Computed values

Compound; Symmetry; Functional; Theoretical widest band gap in the vicinity of the Fermi level [eV]; Theoretical occupied-unoccupied gap [eV]
KB₃S₅; P1; M06-SX; 3.972; 3.972